Pt(MeCp)Me3 adsorbed on bare θ-TaN(0001), ending in Ta, coverage 1.12 × 10¹⁴ cm⁻², molecular state by r²SCAN+rVV10 (remark: partly dissociated, with a bond stretched by over 18%; the surface is metastable, as it has a lower form; at best metastable, as a reacted form is lower in r2SCAN+rVV10) => net Bader charge of the adsorbate -1.71 e, work function change upon adsorption -1.49 eV
Cu native-oxide surrogate, Cu2O(100) with 5.6 bridging OH per square nanometer, reaction O-H* + HfI4 → O-HfI3* + HI, in-plane cell area 1.43 nm² by rev-vdW-DF2//r²SCAN+rVV10 (remark: r2SCAN+rVV10 missed its lab check on barriers) => ΔE‡ relative to the separated reactants -0.50 eV
first transition state in the aqueous cleavage of the B-O bond of B(OH)2-OSi(OH)3 (a cluster model of borosilicate glass) by NH3, 3 further explicit waters, etchant at 1 mol/L, associative path; at this point: B-N forms by B3LYP-D4/C-PCM => length of the B–O bond to the leaving group 1.375 angstrom, magnitude of the imaginary wavenumber 64 cm⁻¹, B···N distance for the bond being formed 2.628 angstrom, angle between the incoming and leaving groups at the reaction center 92 °
orthorhombic Lu5Ni2In4 (No. 55), r2SCAN-relaxed structure, c < a < b by r²SCAN with spin–orbit coupling + Boltzmann transport with a constant mean free path (remark: the same calculation in r2SCAN missed its lab check; so anisotropic that a polycrystal's value can lie far from the mean) => normal Hall coefficient at 295 K (low field along a, negative for n-type conduction) -1.83 ×10⁻¹⁰ m³/C, normal Hall coefficient at 295 K (low field along b, negative for n-type conduction) 1.16 ×10⁻¹⁰ m³/C, ordinary Hall resistivity per unit field ρH/B at 295 K for weak B along c (negative for electron-like conduction) -9.95 ×10⁻¹⁰ m³/C, orientationally averaged weak-field ordinary Hall coefficient at 295 K -3.54 ×10⁻¹⁰ m³/C
gas-phase dissociation Si(NH2)(OMe)3 → Si(OMe)3 + NH2 by PBE0-D3(BJ)//ωB97X-D3(BJ) (remark: not checked against measurements) => D_0 4.73 eV
a-InGaZnO4 at a low density of 4.75 g/cm³, O atom (of those within 4 Å) whose 1s level changes most at an O vacancy (charge 0) by r²SCAN with half a core hole (remark: such values missed their lab check; a learned potential made the glass; some sites aren't minima in HSE06; some sites include a lasting rearrangement of the glass) => O K-edge onset shift relative to the same atom without the defect, averaged over 15 sites -0.40 eV, O K-edge XANES onset shift vs. the same atom without the defect (min of 15 sites) -0.97 eV, O K-edge absorption onset shift relative to the same atom without the defect, maximum over 15 sites 0.23 eV, 1σ spread in the O K-edge onset shift across 15 sites 0.35 eV, mean change in the oxygen K-edge X-ray absorption onset energy of the same atom on introducing the defect (3 sites coordinated to 2 In and 1 Ga) -0.25 eV, shift of the onset of the O K-edge absorption (relative to the same atom without the defect, mean over the 4 sites where it's bonded to 1 In, 1 Ga and 1 Zn) -0.62 eV
OH-terminated amorphous TiO2 (4.1 OH nm⁻²), MoO2Cl2 adsorbed on a full inhibitor layer of ethanol (bound by EtOH + OH* → C2H5O* + H2O; 4.1 per nm²), less one molecule per cell,, 1.46 nm² slab cell, gas phase at 10 Pa by transition-state theory on r²SCAN+rVV10 (remark: not checked against measurements; one patch of a glass that a learned potential made; with estimated vibrations) => log10 of the equilibrium fractional coverage by the intact molecule at 400 °C, ignoring reactions -2.7
the gas-phase dissociative ionization e⁻ + Mo(CO)4(CNMe) → Mo(CO)3(CNMe)⁺ + CO + 2 e⁻, CNMe: methyl isocyanide by r²SCAN-D4//ωB97X-D3(BJ) (remark: not checked against measurements) => thermodynamic threshold energy at 0 K 9.15 eV
Si at the grain boundary of a Σ3 (112)[1-10] symmetric tilt bicrystal of fcc Ir, sitting substitutionally on Ir positions, solute excess counted as 1.38 solute atoms per nm² by r2SCAN => d_min(Si-Ir) 2.53 angstrom, Si solute Bader net charge 1.07 e, increase in normal expansion over the pure, solute-free grain boundary -0.03 angstrom
hydroxylated α-Al2O3(0001) surface with 15.3 bridging OH groups per nm², Si atom (bonded to 2 F, and to O of the surface) of intact adsorbed SiF2, coverage = 0.73/nm2 by r²SCAN on r²SCAN+rVV10 geometries => net Bader charge of the silicon atom in the ground state 1.77 e, Bader charge of Si with the core hole (hole charge included) 2.15 e, Bader electrons gained by the adsorbate upon core-hole creation (overestimates the charge transfer) 0.34
As in place of one Si atom 1.9 Å below the Si-terminated PtSi(011) surface, axes b < a < c by BEEF-vdW on rescaled rev-vdW-DF2 geometries (remark: the same calculation in rev-vdW-DF2 missed its lab check on pure metals; metastable, as the impurity lies lower away from the site) => As-on-Si defect formation energy E_f (chemical potentials: gas-phase AsH3 − 3/2 H2 for As, elemental solid for Si) 0.29 eV, ΔE_seg (this site minus the equivalent site at 5.1 Å depth) -0.10 eV
the gas-phase dissociative electron attachment e⁻ + SiClBrI → SiClI⁻ + Br by r²SCAN-D4//ωB97X-D3(BJ) (remark: not checked against measurements) => thermodynamic threshold energy at 0 K 0.87 eV
rock-salt TiN (No. 225), vacancy-assisted diffusion of substitutional In on Ti sites, path: the lowest for long-range travel by RPBE (remark: not checked against measurements) => activation barrier for hopping 3.48 eV
the coincidence interface of Si-terminated CoSi2(111) with β-Si3N4(0001), matched at 4:1 surface cells, rotated by 0°, Si3N4 strained by -1.2% and -1.2% by r2SCAN (remark: an idealized interface) => shortest Co-N distance across the interface 2.93 angstrom, shortest Co-Si distance across the interface 2.30 angstrom, shortest Si-N distance across the interface 1.77 angstrom, shortest Si-Si distance across the interface 2.60 Å
reaction TaO2F(g) + e⁻ → TaOF⁺(g) + O(g) + 2e⁻ by PBE0-D3(BJ)//ωB97X-D3(BJ) (remark: not checked against measurements) => thermodynamic threshold energy at 0 K 14.80 eV
a free-standing (11-20) film of 11 cation layers cut from wurtzite (P63mc) GaN, bare by r²SCAN+rVV10 (remark: not checked against measurements) => mean nearest-neighbor cation–anion distance in cation layer 1 from the surface (two-face average) 1.869 angstrom, mean nearest-neighbor cation–anion distance in cation layer 2 from the surface (two-face average) 1.945 angstrom, mean nearest-neighbor cation–anion distance in cation layer 3 from the surface (two-face average) 1.954 angstrom, mean nearest-neighbor cation–anion distance in cation layer 4 from the surface (two-face average) 1.947 angstrom, mean nearest-neighbor cation–anion distance in cation layer 5 from the surface (two-face average) 1.948 angstrom, mean nearest-neighbor cation–anion distance in cation layer 6 from the surface (two-face average) 1.948 angstrom